Computed values

- Al4Fe5W (#123): EAM (force field) polycrystalline shear modulus in the Voigt-Reuss-Hill approximation 38.82 GPa, Young's modulus (Voigt–Reuss–Hill average) 100.4 GPa, elastic tensor component C11 160.6 GPa, elastic tensor component C12 87.83 GPa, elastic tensor component C13 75.95 GPa, elastic tensor component C33 67.25 GPa
- TiAu2Al, (110) film, about 9 Å thick, with Tl for the outermost Al: r2SCAN calculated band gap 0.00 eV